cubic Si (elemental silicon) (space group Fd-3m, cubic), oxygen on a silicon site at a coherent twin boundary (CTB) on (111), charge state 0 by r²SCAN (remark: not checked against measurements) => E_seg at the site nearest the fault plane, negative for binding 0.026 eV, ΔE_seg (most favorable site near the fault, negative = segregation favored) -0.042 eV, Δγ per 1% of sites (dilute random solution estimate) -1.0 mJ/m²
cubic Nb (columbium) (space group Im-3m, cubic), cobalt on a niobium site at a coherent twin boundary (CTB) on (112), after in-plane rigid-body translation from the ideal configuration by r²SCAN (remark: not checked against measurements) => E_seg at the site nearest the fault plane, negative for binding 0.071 eV, ΔE_seg (most favorable site near the fault, negative = segregation favored) 0.018 eV
cubic SiC (carborundum) (space group F-43m, cubic), Cu interstitial at the (111) ISF, charge state +1 by r²SCAN (VASP) (remark: not checked against measurements; uncertain by about 0.01 eV from the potential step across the fault) => minimum segregation energy over sites in the planar fault, for the side of the polar fault on which the defect has the lower energy, negative if bound to the fault 0.384 eV, dopant segregation energy at the most favorable site near the fault, taken from the side of the polar fault with the lower dopant energy, negative values meaning segregation is favored 0.018 eV
hexagonal Os (osmium) (space group P63/mmc, hexagonal), Be solute atom at an Os lattice site near the I2 SF on (0001) by r²SCAN (remark: not checked against measurements; the reference site may not be converged) => E_seg at the site nearest the fault plane, negative for binding -0.294 eV
cubic BAs (boron monoarsenide) (space group F-43m, cubic), zinc on a boron site at a coherent twin boundary (CTB) on (111), ortho-twin, in the -1 charge state by HSE06 on r²SCAN geometries (VASP) (remark: not checked against measurements; uncertain by about 0.005 eV from the potential step across the fault) => dopant segregation energy at the site closest to the fault plane, taken from the side of the polar fault with the lower dopant energy, negative values meaning segregation is favored -0.089 eV
substitutional Sc at a site 4.0 Å below the Rh(110) surface by rev-vdW-DF2 (remark: this method missed its lab check on pure metals; reference state: run without spin, though it may be magnetic) => energy of the impurity at this site relative to the same kind of site 5.2 Å deep (negative means more stable here) -0.12 eV
substitutional Ir at a top-layer Si site of the Si-terminated IrSi(011) surface, axis convention b < a < c by BEEF-vdW on rescaled rev-vdW-DF2 geometries (remark: the same calculation in rev-vdW-DF2 missed its lab check on pure metals; reference state: a whole plane shifted sideways, so it may depend on the slab's size) => energy of the impurity at this site relative to the same kind of site 4.5 Å deep (negative means more stable here) -0.76 eV